a shorted capacitor of polar (Pca21) ZrO2 (001) between Mo(110) electrodes, 8 cation planes thick, bcc Mo strained to fit the film, abrupt single-domain model, polarization counted from cubic fluorite, with 1 O added for each outermost cation at its top interface, polarized away from the top interface | r2SCAN+rVV10 (remark: the same calculation in HSE06 missed its lab check) | E_C − E_F at the interface that the polarisation points away from: 1.69 eV | n-type Schottky barrier with polarisation pointing towards the interface: 1.38 eV | depth of the valence-band maximum below the electrode Fermi level (P away from the interface): 2.72 eV | depth of the valence-band maximum below the electrode Fermi level (P toward the interface): 3.02 eV
Mo3Al intermetallic in Pm-3n, Ar_i center, preferred site, Ar with 3 Mo and 2 Al as neighbors, referenced to gas-phase Ar | PBEsol on rescaled r2SCAN geometries (remark: not checked against measurements) | E_sol (no ZPE): 12.00 eV | ZPE-corrected solution energy (ZPE from r2SCAN): 12.06 eV